Simulation summary

compound  space group  functional  result
tetragonal Al3BiTi5  I4/mmm, #139  r2SCAN  calculated band gap 0.00 eV
MnFe2Sb2(PO4)6  R-3  r2SCAN+U  elastic shear modulus 49 GPa; tensile modulus 119 GPa